## amorphous SiO2 with 4.1 OH per nm², reaction C3H9Si* + H2O → C3H10OSi + H* at a full inhibitor layer of (dimethylamino)trimethylsilane (bound by SiMe3(NMe2) + H* → SiC3H9* + C2H7N; 2.8 per nm²), 1.45 nm² cell
r2SCAN+rVV10 results
remark: one patch of a glass that a learned potential made; the slab has a lower form
length of the new H-O bond in the product: 0.96 Å